{"compound": "NdHI2", "space_group": "R3m", "method": "rVV10", "remark": "not the ground state", "formation energy from the elements [eV/atom]": -1.5}
{"compound": "SrZnO2", "space_group": "R-3m", "system": "(10-10) plane strained biaxially by -2%", "method": "vdW-DF2", "reciprocal of the direction-averaged inverse hole effective mass [m_0]": 1.404, "strain energy [meV per atom]": 7.067, "avg. in-plane stress (+ = tension) [GPa]": -2.819}
{"compound": "Sc4AgNi2Hg", "space_group": "R-3m", "method": "BEEF-vdW", "mean atomic volume [A^3/atom]": 19}
{"compound": "Ta3PdNi2", "space_group": "P4/mmm", "method": "MACE-MPA-0 (machine-learned potential)", "remark": "without LO-TO splitting", "highest-frequency Γ mode without LO–TO splitting [1/cm]": 183}
{"compound": "Cd3Mg3S2Se4", "space_group": "P3m1", "method": "SevenNet-0 (machine-learned potential)", "compression modulus [GPa]": 46}
{"compound": "Ce2N2Cl5", "space_group": "Cmmm", "method": "optB88-vdW", "remark": "doubtful: the cell isn't fully relaxed", "near-Fermi-level density of states (DOS, window half-width ≈ 0.2 eV) [states/eV per atom]": 1.094}
{"compound": "ZrGe4SiN8", "space_group": "I-4", "method": "PET-OMat-S (machine-learned potential)", "formation energy from the elements [eV/atom]": -0.4}
{"compound": "GeSi7", "space_group": "I-42m", "method": "CHGNet 0.3.0 (machine-learned potential)", "remark": "without LO-TO splitting", "highest-frequency Γ mode without LO–TO splitting [1/cm]": 410}
{"compound": "LiNbIrAl", "space_group": "P-42m", "system": "(100) plane strained biaxially by -0.8%", "method": "LDA", "near-Fermi-level density of states (DOS, window half-width ≈ 0.4 eV) [states/eV per atom]": 0.256}
{"compound": "PbZnSSe", "space_group": "P63mc", "method": "r²SCAN", "effective mass of electrons [m_0]": 0.42}
{"compound": "Au9CuAg2", "space_group": "Cmmm", "method": "r²SCAN", "unit-cell parameter a [Å]": 4.018, "unit-cell parameter b [Å]": 12.34, "unit-cell parameter c [Å]": 8.241, "ρ [g cm⁻³]": 16.68, "average nearest-neighbor distance [Å]": 2.835}
{"compound": "Hf5Ga6", "space_group": "Cmmm", "method": "PET-MAD-S 1.6 (machine-learned potential)", "compression modulus [GPa]": 122}
{"compound": "Ru2FeAl", "space_group": "Fm-3m", "system": "+1.6% biaxial strain in the (110) plane", "method": "GGA-PBEsol", "remark": "not the ground state", "near-Fermi-level density of states (DOS, window half-width ≈ 0.2 eV) [states/eV per atom]": 0.737, "⟨v_F⟩ [10⁵ m/s]": 3.096, "spin polarization near E_F [%]": 58.61, "maximum site-projected spin moment [μ_B]": 2.644, "magnetocrystalline anisotropy energy E_MCA (positive favors an easy axis) [meV per atom]": 0.008, "MCA energy density (+ easy axis, − easy plane) [MJ/m³]": 0.095}
{"compound": "La2Ni4Sb2CN", "space_group": "C2/m", "system": "uniaxially strained by -1.5% along [010]", "method": "r²SCAN", "unit-cell parameter a [Å]": 12.05, "unit-cell parameter b [Å]": 3.901, "unit-cell parameter c [Å]": 7.029, "ρ [g cm⁻³]": 7.859, "average nearest-neighbor distance [Å]": 2.136, "shortest N nearest-neighbour distance [Å]": 1.921}
{"compound": "Sc2SiO", "space_group": "R-3m", "method": "optB88-vdW", "near-Fermi-level density of states (DOS, window half-width ≈ 0.2 eV) [states/eV per atom]": 0.499, "⟨v_F⟩ [10⁵ m/s]": 4.200}
{"compound": "delafossite LaCuO2", "space_group": "R-3m", "system": "-1.5% biaxial strain in the (11-20) plane", "method": "HSE06", "remark": "doubtful", "reciprocal of the direction-averaged inverse hole effective mass [m_0]": 2.545}